TaV$_5$C$_4$Si$_2$ (space group P$\bar{3}$m1)
functional: LAK
density of states within about 0.4 eV of the Fermi level: 0.602 states/eV per atom

Pt2SSe3 (space group P21/m)
functional: PBE+D3(BJ)
density of states within about 0.4 eV of the Fermi level: 0.220 states/eV per atom

TiW$_2$NbO$_8$ (space group Pmmm)
functional: rSCAN
density of states within about 0.4 eV of the Fermi level: 0.477 states/eV per atom

ordered Hf$_{0.5}$Ti$_{1.5}$N (space group Pmn2$_1$), (001) biaxial strain, ε = +2.4%
functional: WC
density of states within about 0.4 eV of the Fermi level: 0.551 states/eV per atom

CrTiCO (space group Cm)
functional: DFT-PBEsol
density of states within about 0.4 eV of the Fermi level: 0.620 states/eV per atom

ordered W$_{0.5}$Mo$_{0.5}$N (space group Cc), (010) biaxial strain, ε = +1.5%
functional: TPSS
density of states within about 0.4 eV of the Fermi level: 0.359 states/eV per atom

orthorhombic RuPtCu2Al8 (space group C222, orthorhombic), (001)-plane biaxial strain: -0.75%
functional: TPSS
density of states within about 0.4 eV of the Fermi level: 0.418 states/eV per atom

Ta$_3$Nb$_4$N$_7$ (space group I4/mmm), ordered I4/mmm structure with 57% unlike-atom pairs
functional: DFT-PBE
density of states within about 0.4 eV of the Fermi level: 0.452 states/eV per atom

MgCuAl$_4$O$_8$ (space group F$\bar{4}$3m)
functional: DFT-PBE
remark: doubtful
density of states within about 0.4 eV of the Fermi level: 0.236 states/eV per atom
spin polarisation near the Fermi level: -80.15 %

Nb$_5$N$_6$ (space group P6$_3$/mcm), (0001) biaxial strain, ε = -1.5%
functional: DFT-PBEsol
density of states within about 0.4 eV of the Fermi level: 0.310 states/eV per atom
energy relative to the unstrained cell: 9.689 meV/atom
mean in-plane stress, positive in tension: -9.556 GPa

NbZrSn$_2$O$_8$ (space group P$\bar{4}$m2)
functional: DFT-PBEsol
remark: doubtful
density of states within about 0.4 eV of the Fermi level: 0.246 states/eV per atom

Au4Cu2Pd3Sb3 (space group P3m1)
functional: vdW-DF
density of states within about 0.4 eV of the Fermi level: 0.469 states/eV per atom

TaMoSn2S8 (space group Pmm2), +1% biaxial strain in the (010) plane
functional: DFT (r2SCAN)
density of states within about 0.4 eV of the Fermi level: 0.331 states/eV per atom

Re$_2$V$_2$S$_7$Se (space group Pm)
functional: revPBE
density of states within about 0.4 eV of the Fermi level: 0.539 states/eV per atom

Ti$_5$S$_8$ (space group C2/m), under biaxial strain of +2.4% in the (001) plane, other dimensions fixed
functional: DFT-PBEsol
density of states within about 0.4 eV of the Fermi level: 0.583 states/eV per atom
energy relative to the unstrained cell: 8.933 meV/atom
mean in-plane stress, positive in tension: 3.899 GPa

orthorhombic Mo3ReS8 (space group Pmm2, orthorhombic), +1.5% uniaxial deformation along [010], cell otherwise fixed
functional: GFN1-xTB (tight binding)
remark: doubtful: it relaxed to a cell whose proportions differ from the given one's by over 8%
density of states within about 0.4 eV of the Fermi level: 0.230 states/eV per atom
energy relative to the unstrained cell: 0.903 meV/atom
uniaxial stress, positive in tension: 1.068 GPa